Computed values

## rock-salt mercury oxide (#225), at 12 GPa
MS2 results
density of states within about 0.2 eV of the Fermi energy: 0.357 states/eV per atom
mean Fermi speed: 3.394 10⁵ m/s

## BaYPb (I4/mmm)
PBEsol results
density of states within about 0.2 eV of the Fermi energy: 0.453 states/eV per atom

## Mn2B3 (Cmcm), spins ferromagnetic
HSE06 results
density of states within about 0.2 eV of the Fermi energy: 0.194 states/eV per atom
spin polarization P close to the Fermi level: 36.83 %
maximum local spin moment: 2.861 μ_B

## monoclinic Y₃Mg₄Al₂ (#12), on the lattice of Y3In4Al2
r²SCAN+SOC results
density of states within about 0.2 eV of the Fermi energy: 0.698 states/eV per atom

## tetragonal ScTaCoZn (#99)
MS1 results
density of states within about 0.2 eV of the Fermi energy: 0.754 states/eV per atom
mean Fermi speed: 2.502 10⁵ m/s

## cubic Ru₇Al (#225)
N12 results
remark: doubtful
density of states within about 0.2 eV of the Fermi energy: 1.196 states/eV per atom

## monoclinic Hf₂CN (#12)
PBEsol results
density of states within about 0.2 eV of the Fermi energy: 0.224 states/eV per atom

## D022 NbPd3 (I4/mmm)
r2SCAN results
density of states within about 0.2 eV of the Fermi energy: 0.455 states/eV per atom
mean Fermi speed: 4.727 10⁵ m/s